Calculated properties

- freestanding (111)-oriented film of R3-phase HfO2 (2 cation layers thick), hkl for a 5.1 × 5.1 × 5.1 Å cell, adsorbate-free, P+ and P− faces assigned as cut: r²SCAN+rVV10 (remark: not checked against measurements; the film left that phase as it relaxed, and what it became depends on the search) layer-averaged bond length for cation layer 1 (layer 1 at the positive polar face) 2.174 Å, layer-averaged bond length for cation layer 2 (layer 1 at the positive polar face) 2.174 Å